{"compound": "C11H12CuMoN2O9P2", "space_group": "P-1", "method": "r²SCAN+rVV10", "average net Bader charge per N atom [e]": -1.32, "average net Bader charge per H atom [e]": 0.20, "average net Bader charge per Cu atom [e]": 1.23, "average net Bader charge per Mo atom [e]": 2.83, "average net Bader charge per C atom [e]": 0.06, "average net Bader charge per P atom [e]": 3.67}
{"compound": "C30H24N6", "space_group": "P-1", "method": "r²SCAN+rVV10", "average net Bader charge per C atom [e]": 0.20, "average net Bader charge per H atom [e]": 0.06, "average net Bader charge per N atom [e]": -1.26}
{"compound": "Cd2OS", "space_group": "#36", "method": "r²SCAN", "average net Bader charge per Cd atom [e]": 1.10, "average net Bader charge per O atom [e]": -1.21, "average net Bader charge per S atom [e]": -0.99}
{"compound": "CrTiF6", "space_group": "#12", "method": "r²SCAN+U", "average net Bader charge per Cr atom [e]": 2.10, "average net Bader charge per Ti atom [e]": 2.26, "average net Bader charge per F atom [e]": -0.73}